With HSE06, we obtain for BeZnSe2 [#122] a 300 K lattice thermal conductivity (LTC) along a from the Peierls–Boltzmann equation using HSE06 of 17.92 W/(m·K), a lattice thermal conductivity along the b axis at 300 K from the Boltzmann transport equation with HSE06 of 17.92 W/(m·K), a κL along c at 300 K (HSE06, phonon BTE) of 18.18 W/(m·K), a Λ50 at 300 K (phonon BTE, HSE06) of 173.2 nm, an orientation-averaged phonon thermal conductivity at 300 K excluding phonon-isotope scattering (BTE with the HSE06 hybrid functional) of 19.29 W/(m·K) and a four-phonon scattering fraction for heat-carrying phonons at 300 K (BTE, HSE06) of 7.8 %.